Within r2SCAN+rVV10, the reaction Hf(NMe2)4 → C8H23HfN4* + H* (by C-H scission; Hf(NMe2)4 = tetrakis(dimethylamido)hafnium) at a full inhibitor layer of iodoethane (bound by EtI → C2H4* + I* + ½ H2; 2.7 per nm²) on bare W(110) surface (slab cell with a surface area of 1.48 nm²) (remark: the inhibitors move aside, over an unknown barrier) is found to have a qB(reacting C, TS) from Bader charge analysis of 0.52 e and a qB(reacting H, TS) from Bader charge analysis of -0.32 e.
Within harmonic transition-state theory on r2SCAN+rVV10//rev-vdW-DF2, the reaction Rh(CH2CHCH2)(CH2CHCH)* → Rh(CH2CHCH2)* + CH2CHCH* on Rh(111) (remark: the same calculation in rev-vdW-DF2 missed its lab check on barriers; the saddle has no imaginary mode on a rigid slab; the slab's lower magnetic state isn't used) is found to have a log10 of the rate constant of the forward reaction in s⁻¹ at 200 °C of 8.5, a log10 of the rate constant of the forward reaction in s⁻¹ at 300 °C of 9.4, a log10 of the rate constant of the forward reaction in s⁻¹ at 400 °C of 10.0 and a lg(k_rev/s⁻¹) at 300 °C, site-normalised, unit coverages of 12.5.
The Cu-In pair (Cu on Ag's site and In on Ag's site) in Ag (Fm-3m) (108-site supercell, 2.87 Å apart, on lattice sites 2.90 Å apart, sharing 4 host neighbours) was studied in DFT-r2SCAN, where its d_min(In-Ag) equals 2.89 Å and its off-center displacement of In equals 0.06 Å.
Silver as a solute on the (111) face of copper (Fm-3m) ((557) vicinal, no reconstruction, ⟨110⟩/{100} steps, terrace width 12.4 Å, Ag–Ag separation 7.6 Å parallel to the step, energy zero: Ag_Cu in the surface layer at mid-terrace) was studied in RPBE on rescaled PBEsol geometries (remark: not checked against measurements), where its substitutional site energy at a step-edge Cu position equals -0.18 eV, its site energy for substitution of a top-layer Cu atom at the foot of the step equals 0.07 eV, its energy of the adatom site at the step, with the extra Cu atom at its bulk chemical potential equals -0.14 eV and its relative energy of the adatom-on-terrace configuration (additional Cu atom taken at the bulk energy per atom) equals 0.21 eV.
Within ωB97M-V//ωB97X-D3(BJ), the reaction SiF(OH)(g) + e⁻ → Si(OH)(g) + F⁻(g) (remark: not checked against measurements) is found to have a minimum energy thermochemically required for the reaction at 0 K of 3.26 eV.
Ru(0001) with adsorbed CCO was studied in r2SCAN+rVV10//rev-vdW-DF2 (remark: the same calculation in rev-vdW-DF2 missed its lab check), where its E_form (ref. CH4(g), H2O(g), H2(g)) equals 2.79 eV.
*CH3NH2 → *CH3NH + *H on the Al/Co-terminated CoAl(110) facet was studied in harmonic transition-state theory on r2SCAN+rVV10//rev-vdW-DF2 (remark: the same calculation in rev-vdW-DF2 missed its lab check on barriers; the slab's lower magnetic state isn't used), where its log10 of the rate constant of the forward reaction in s⁻¹ at 200 °C equals 4.4, its log10 of the rate constant of the forward reaction in s⁻¹ at 300 °C equals 5.9, its log10 of the rate constant of the forward reaction in s⁻¹ at 400 °C equals 6.9, its lg(k_rev/s⁻¹) at 300 °C, site-normalised, unit coverages equals 1.0 and its log10 of the fraction of gas-phase collisions with the surface that lead to reaction at 300 °C equals -0.5.
Interstitial Ir in beta-Si3N4 (P63/m) (in its lowest form at each charge) was studied in DFT-HSE06 (remark: the supercell may bias an open shell's anisotropy; not checked against measurements), where its Fermi level above EV at which the stable charge state changes between +1 and 0, for a hydrostatic volume change of -1.5% equals 3.156 eV, its Fermi level above EV at which the stable charge state changes between +1 and 0, for a hydrostatic volume change of +1.5% equals 3.099 eV, its defect level E(+1/0) − Ev, (001) biaxial strain of -2% equals 3.106 eV, its defect level E(+1/0) − Ev, (001) biaxial strain of +2% equals 3.099 eV, its defect level E(+1/0) − Ev in the most stable orientation, uniaxially stressed along [100] to -1% strain equals 3.110 eV and its defect level E(+1/0) − Ev in the most stable orientation, uniaxially stressed along [100] to +1% strain equals 3.118 eV.
gaseous WCp (name: (cyclopentadienyl)tungsten) was studied in ωB97X-D3(BJ) (remark: a ground state's spin is unsure; a structure keeps a stray imaginary mode), where its Hirshfeld partial charge on tungsten equals 0.13 e, its Hirshfeld charge of the cyclopentadienyl ligand equals -0.14 e, its Hirshfeld atomic spin population of tungsten equals 2.71 and its cyclopentadienyl ligand spin population from Hirshfeld analysis equals 0.28.
Within r2SCAN+rVV10//rev-vdW-DF2, BHOC(CH3)(CHC(CH3)(O))(ads) on Ir(211) (remark: the same calculation in rev-vdW-DF2 missed its lab check) is found to have a formation energy w.r.t. BH3(g) + H2O(g) + CH4(g) + H2(g) of 1.27 eV.
Within r2SCAN on r2SCAN+rVV10 geometries, niobium-doped 2H-WS2 (P63/mmc) at a doping level of 5.7×10²⁰ atoms/cm³ (3.12% W-site substitution) (bulk layered material, ordered neutral dopants, lattice constants fixed at pristine r2SCAN+rVV10 values, SOC neglected) (remark: not checked against measurements) is found to have a number of delocalised holes introduced per dopant of 1.
the gas-phase dissociation MoO2Cl(NMe2) → MoO2(NMe2) + Cl was studied in ωB97M-V//ωB97X-D3(BJ) (remark: not checked against measurements), where its 0 K bond dissociation energy equals 4.25 eV.
gaseous RuF2(OH)⁺ (triplet, cation of: difluoro(hydroxo)ruthenium) was studied in ωB97X-D3(BJ), where its Hirshfeld partial charge on ruthenium equals 1.12 e, its charge on each fluorine atom by Hirshfeld partitioning equals -0.10 e, its net Hirshfeld charge of the hydroxide ligand equals 0.09 e, its Hirshfeld atomic spin population of ruthenium equals 1.71, its per-atom F Hirshfeld spin population equals 0.14 and its Hirshfeld spin on the coordinated OH group equals 0.00.
Within RPBE//rev-vdW-DF2, the overall reaction MoBr4(g) + (4/3) (CH3)3CNH2(g) → Mo(s) + (4/3) CH3C(CH2)CH3(g) + (2/3) N2(g) + 4 HBr(g) (remark: this method missed its lab check, putting depositions too far uphill) is found to have an E_elec(products) − E_elec(reactants) of 2.58 eV, a free energy change of the reaction at 200 °C, 1 bar of each gas of -0.37 eV, a free energy change of the reaction at 300 °C, 1 bar of each gas of -0.87 eV and a free energy change of the reaction at 400 °C, 1 bar of each gas of -1.36 eV.
Within r2SCAN+rVV10, an inhibitor layer of aniline (bound by aniline + OH* → C6H6N* + H2O) on hydroxylated monoclinic ZrO2(-111) with 4.5 bridging OH nm⁻² (surface cell area 1.33 nm², 0.8 molecules nm⁻²) is found to have an absolute energy of the slab's highest occupied level (vs. vacuum) of -5.14 eV and an E_CBM − E_vac of the slab of -2.14 eV.
An O atom (bonded to 3 In and 1 Ga; 2.66 Å from the defect) at an O vacancy holding one H (charge -1; as H on metal; the missing O was bonded to 3 In and 1 Zn; nearest metals In at 2.2 Å, In at 2.2 Å, Zn at 2.3 Å, In at 2.3 Å and Ga at 3.2 Å) in amorphous multicomponent oxide with In, Ga and Zn cations in a mole ratio of 4:2:3 was studied in HSE06 on r2SCAN geometries (remark: such values missed their lab check; a learned potential made the glass; it may ionize in a larger cell; metals trap two of the electrons, and in HSE06 such forms are almost never as stable as charge +1), where its ¹⁷O quadrupole coupling C_Q (eQV_zz/h) equals 1.64 MHz.
the P–V pair (neutral atoms, isolated) (spin-polarized (unrestricted), lowest state found) was studied in scalar-relativistic MP2 (remark: less sure, as one determinant describes the pair poorly; unlike r2SCAN's), where its number of spin-up minus spin-down electrons with the atoms 1.1 Å apart equals 2.
Within ωB97M(2)//PBE0-D3(BJ), the gas-phase reaction Ir(allyl)(CO)2 + NH3 → Ir(NH2)(CO)2 + propene (remark: not checked against measurements; the saddle lies below the separated products; the barrier from the reactants' complex may be much higher) is found to have an enthalpy of activation at 298 K (one step, relative to separated reactants) of 65.2 kJ/mol.
the N_O defect in a-In-Ga-O (In/Ga = 1/2) (at an O site with original bond lengths of 1.84 and 1.88 Å (Ga–O) and 2.17 Å (In–O), EF at the CBM, relative to ½N2 and ½O2) was studied in DD-PBE0 (remark: a learned potential made the glass; not checked against measurements, and a related check on crystals missed; a single hole may be bound too weakly; one site in one model), where its formation energy at charge 0 equals 4.74 eV.
Selenium at a substitutional site in silicon (N↑ − N↓ equivalent to 0 μB at q = +2 and 1 μB at q = +1) was studied in DD-r2SCAN, where its (2+/1+) CTL above the VBM equals 0.46 eV and its (2+/1+) CTL below the CBM equals 0.69 eV. As measured, Si (Fd-3m) has a defect level below the conduction band of 306.7 meV (for Se, double donor, neutral centre (0/+), isolated, ground state 1s(A1)) and a defect level below the conduction band of 0.3 eV (for Se, double donor, D0 to D+, DLTS).
An O atom (bonded to 1 In, 1 Ga and 2 Zn; 3.46 Å from the defect) at an O vacancy (charge 0; the missing O was bonded to 2 In, 1 Ga and 1 Zn; nearest metals Ga at 1.4 Å, In at 2.0 Å, Zn at 2.5 Å, In at 2.7 Å and Zn at 3.2 Å) in amorphous InGaZnO4 was studied in HSE06 on r2SCAN geometries (remark: such values missed their lab check; a learned potential made the glass), where its ¹⁷O quadrupole coupling C_Q (eQV_zz/h) equals 3.30 MHz.
bare Pt(111) following chlorine adsorption, 1.2 × 10¹⁴ cm⁻² Cl added (A = 0.80 nm² per surface cell) was studied in RPBE//r2SCAN+rVV10 (remark: r2SCAN+rVV10 missed its lab check on level shifts; r2SCAN+rVV10's magnetism here may be an artefact), where its Φ equals 5.32 eV and its ΔΦ relative to the unmodified surface equals -0.18 eV.
A vacancy on the silicon sublattice in hafnium silicate (I4_1/amd) (charge +1, spin 3/2, about Cs symmetry, nucleus: O with 2 Hf at 2.06 to 2.12 Å and 1 O at 2.19 Å, with the most spin) was studied in DD-PBE0 on HSE06 geometries (remark: this charge is never the stable one; a lower, rearranged state exists; the state is in doubt; the ground state is unsure), where its isotropic part of the ¹⁷O hyperfine tensor equals -18.8 MHz, its electron–nuclear dipolar coupling constant T for ¹⁷O (A∥ = A_iso + 2T) equals -43.3 MHz, its ¹⁷O quadrupolar coupling constant CQ equals -14.9 MHz and its net spin within the atom's Voronoi cell equals 0.866 electrons.
Within r2SCAN on r2SCAN+rVV10 geometries, reacted HF (split into F (on Hf) and H (on O)) on fluorinated monoclinic HfO2(001) surface with 7.6 bridging F atoms per nm² (θ = 0.95 nm⁻²) (remark: one of several forms of this termination; the surface is metastable, as it has a lower form; other products may be lower) is found to have a change in vacuum level on adsorption (after minus before) of 0.05 eV.